Simulation summary

compound & symmetry & theory & width of hyperbolic range [eV] & mean interband ε2 from 800 to 2500 nm \\
\hline
orthorhombic CaZn5 & #62 & DFT-r2SCAN & 0.00 & 42 \\